r2SCAN molecular dynamics predicts that one impact of a neutral 25 eV H atom on clean W(110) surface (incidence: normal, impact parameters: 0.87 Å (first-layer W) and 0.84 Å (W, 2.1 Å deep), slab temperature: 0 K, depth origin: topmost host atom, positive downward) (remark: one trajectory, not a mean; leaves out the loss to the electrons, which may be larger) has a slab KE at t = 55.2 fs of 0.86 eV. r2SCAN on r2SCAN+rVV10 geometries predicts that a surface Ta atom (bonded to H and 10 Ta, and to C and Ga of the adsorbate; 0.1 Å above the adsorbate-free surface's top heavy atom) beside reacted GaMe3 (split into CH3Ga (on Ta) and 2 × CH3 (on Ta)) on clean Ta(110) surface (at a coverage of 0.81/nm²) (remark: other products may be lower) has a Ta Bader charge (ground state) of 0.19 e and an atoms-in-molecules (AIM) charge on Ta with the core vacancy present and its charge counted of -0.54 e. HSE06 predicts that an O vacancy with added 2 H near the interface of amorphous SiO2 on β-Ga2O3(-201) (1.0 Å into the β-Ga2O3 from interface 1) (remark: one site in one model; this method missed its lab check) has an isotropic part of the 69Ga hyperfine tensor at the atom with the largest spin, charge state +1 of 6062.3 MHz. HSE06-D3(BJ)//r2SCAN+rVV10 with a ωB97M-V cluster correction gives the reaction O-H* + O-P(NMe2)2* → (O)2P(NMe2)* + HNMe2 (later ligand exchange; following O-H* + P(NMe2)3 → O-P(NMe2)2* + HNMe2; the grafted P is bonded to one O of the surface) on amorphous SiO2 with 4.1 OH per nm² (1.45 nm² cell) (remark: r2SCAN+rVV10 missed its lab check on barriers; a lower path may exist; one patch of a glass that a learned potential made) an activation energy of 1.31 eV and a reverse barrier from the adsorbed products of 1.76 eV. PBEsol ΔSCF on r2SCAN+rVV10 geometries gives a surface Ga atom (bonded to 3 As, and to O of the adsorbate; 0.3 Å below the adsorbate-free surface's top heavy atom) beside intact adsorbed AlMe2(OiPr) on GaAs(110) (clean surface) (at a coverage of 0.74/nm²) (remark: its lab check passed, but had no case like this) a ΔBE(Ga 2p3/2) vs. the substrate peak of 0.02 eV. LDA predicts that co-substituted antipolar Pbca-Hf0.5Zr0.5O2 with Gd at a cation fraction of 12.5% and F at an anion fraction of 6.25% (σ = 0, single SQS configuration, Hf14Zr14Gd4O60F4) (remark: not checked against measurements) has a pseudocubic short-axis length of 5.025 angstrom, an intermediate edge length of the pseudocubic cell of 5.078 angstrom and a longest pseudocubic lattice constant of 5.226 angstrom. rev-vdW-DF2 predicts that the decomposition of chemisorbed or physisorbed CH2CC to surface-bound CHCC and H on Hf/N-terminated HfN(100) has a C-H bond length in the transition state (breaking bond) of 1.76 angstrom, a rigid-slab imaginary frequency at the first-order saddle point, given as a positive number of 850 cm⁻¹, a net QTAIM charge on the adsorbate in the transition state of -1.63 e and a ZPE correction to Ea,fwd of -0.17 eV. GGA-PBEsol gives a single Ti adatom on bare MgO(100) (remark: the same calculation in r2SCAN+rVV10 missed its lab check on metal adatoms) an adsorption energy relative to the free atom (negative = bound) of -1.926 eV. HSEsol gives the Be-Mg pair (BeSi–MgSi) in 4H-silicon carbide (most favourable atomic arrangement for each defect charge) (remark: the spin is unsure; not checked against measurements) a lowest principal value of the force dipole tensor at defect charge q = -2, Fermi level at the top of the valence band (positive when it dilates the crystal) of -9.6 eV, an intermediate principal value of the force dipole tensor (elastic dipole, positive for dilation of the crystal) in the -2 charge state, EF at the valence band top of 12.6 eV and a highest principal component of the elastic dipole tensor, P_max (charge state -2, Fermi level at the valence band maximum, positive for expansion of the host) of 20.2 eV. r²SCAN gives Zn on Ga's site next to a vacancy of N in wurtzite GaN in P63mc (net spin 1 μB at charge +1 and 0 μB at charge 0) (remark: one charge is never the lowest (negative U); from an extrapolated curve; such barriers missed their lab check, and real ones can be far lower) an activation barrier for capture of an electron at charge +1, Marcus model of 0.49 eV and an activation barrier for capture of a hole at charge 0, Marcus model of 0.07 eV. r²SCAN gives Ti migration by the vacancy mechanism in OsAl in Pm-3m (starting from Ti on Os's site and a vacancy of Os, whose lowest pair has Ti moved to Al's site, rich limits set by the pure elements or spontaneous vacancies, ignoring other compounds) (remark: this method missed its lab check; an upper bound; diffusion in real samples may be far faster) an Ea for diffusion, equilibrium cv, Os-rich of 4.07 eV and an Ea for diffusion, equilibrium cv, Al-rich of 3.18 eV. r2SCAN with HSE06 band edges gives interstitial Mn in GaAl3P4 in P-43m (an ordered alloy, with the pure elements as reservoirs) (remark: a lower state may be missing; not checked against measurements) a formation energy ΔEf with the Fermi level at the center of the bandgap of 1.31 eV and a preferred defect charge q with the electron chemical potential at mid-gap of 2 e. HSE06 predicts that a W interstitial defect (W_i) in α-alumina (total magnetization (μB): 1 for q = -1, 0 for q = -2) (remark: one charge is never the lowest (negative U); such values missed their lab check) has a lattice relaxation energy in charge state -1, starting from the relaxed structure of charge state -2 of 1.09 eV, a Huang–Rhys factor S for relaxation in charge state -1 from the geometry of charge state -2 of 15, a ħω_eff, charge state q = -1, along the -1/-2 configuration coordinate of 60 meV, a lattice relaxation energy in charge state -2, starting from the relaxed structure of charge state -1 of 1.06 eV, a Huang–Rhys factor S for relaxation in charge state -2 from the geometry of charge state -1 of 15 and a ħω_eff, charge state q = -2, along the -1/-2 configuration coordinate of 58 meV. r2SCAN on HSE06 geometries predicts that a Ga substitutional on Zr (GaZr) in baddeleyite (zirconia) (charge 0, spin 1/2, about C1 symmetry, nucleus: Zr with 7 O at 2.05 to 2.29 Å, 2.29 Å from the atom with the most spin) (remark: a lower, rearranged state exists; the isotropic part is numerically unsure by about 3 MHz; the isotropic part lacks core polarization; in a test radical the isotropic part was over 25% off the all-electron value) has an isotropic ⁹¹Zr HFCC of 8.91 MHz. harmonic transition-state theory on RPBE//rev-vdW-DF2 predicts that the reaction Ru(cymene)(tmm)* → Ru(tmm)* + cymene* on Ru(0001) precovered with 7.5 NH per nm² (1.59 nm² cell, cymene: p-cymene, tmm: trimethylenemethane) (remark: the layer has a lower arrangement that the search missed; the path may rise further; only an estimate, as no saddle converged; may be too fast, as any rise to the separated fragments isn't counted) has a base-10 logarithm of the reaction probability per incident gas molecule at 300 °C, if not blocked by the layer of -15.8. GGA-PBEsol predicts that the band of the bend of SiH bonded to three Si (4 modes per cell) at the reacting site after the step PH3(g) → PH2* + H* (at two bonded surface atoms (bare Ge and bare Ge)) on otherwise H-covered Si(110) (1.3 nm² cell) (remark: not checked against measurements; the product may have lower forms; rough, from few k-points) has a per-cell infrared absorption intensity summed over x and y in the surface plane of 1200 km/mol.